Calculated properties

Sb_Si in the film at the a-Ti0.33(Si,Ge)0.67/Si0.5Ge0.5 interface (sample 1, site 10, neighbors: 6 Ti, 1 Ge, 1 Si) by r²SCAN (VASP, relaxed) => segregation energy E_seg from the bulk -0.417 eV, change in electron Schottky barrier height -0.148 eV, volume increase due to the dopant 15.7 Å³
Se for Ge in plane 1 (site 1, with 1 Ti, 2 Ge and 2 Si as neighbours) at a contact of amorphous Ti0.33(Si,Ge)0.67 on Si0.5Ge0.5, sample 4 by PET-MAD (a learned potential, unrelaxed) => segregation energy E_seg from the bulk -1.22 eV
B_Si at the a-Ti0.50Si0.50/Si contact (plane 3, site 2, 4 Si neighbours, sample 26) by HSE06+SOC => segregation energy E_seg from the bulk -1.03 eV, change in electron Schottky barrier height 0.376 eV
boron dopant replacing germanium at site 6 of plane 1, next to 1 Ti, 1 Ge and 2 Si atoms, in an amorphous Ti0.50(Si,Ge)0.50 contact to Si0.5Ge0.5 (wide sample 6) by r²SCAN (VASP, relaxed) => segregation energy E_seg from the bulk 0.213 eV, change in electron Schottky barrier height 0.0637 eV, volume increase due to the dopant -17.2 Å³
S substituting for Si in the film (site 5, 6 Ti and 2 Si neighbors) of the amorphous Ti0.50Si0.50/Si contact (wide sample 4) by PET-MAD (a learned potential, unrelaxed) => segregation energy E_seg from the bulk -1.73 eV
P for Si in plane 2 (site 1, with 2 Ge and 2 Si as neighbours) at a contact of amorphous Ti0.50(Si,Ge)0.50 on Si0.5Ge0.5, sample 14 by r²SCAN (VASP, relaxed) => segregation energy E_seg from the bulk -0.802 eV, change in electron Schottky barrier height -0.184 eV, volume increase due to the dopant -0.569 Å³
Al for Si in the film (site 1, with 2 Ti and 4 Si as neighbours) at a contact of amorphous Ti0.50Si0.50 on Si, sample 6 by PET-MAD (a learned potential, unrelaxed) => segregation energy E_seg from the bulk -0.579 eV
In for Si in plane 2 (site 2, with 2 Ge and 2 Si as neighbours) at a contact of amorphous Ni0.50(Si,Ge)0.50 on Si0.5Ge0.5, sample 1 by r²SCAN (VASP, relaxed, k points: 4, spin orbit: False) => segregation energy E_seg from the bulk -0.535 eV, change in electron Schottky barrier height 0.205 eV, volume increase due to the dopant 5.04 Å³